crystal	symmetry	theory	remark	alloy formation enthalpy from the P4/mmm parent compounds Sr2NbTiO6 and Sr2SnTiO6 [meV/atom]
Sr4NbSnTi2O12	I4/mmm	MACE-MPA-0 (machine-learned potential)	doubtful: the cell and its end members may not have kept one structure	-14.66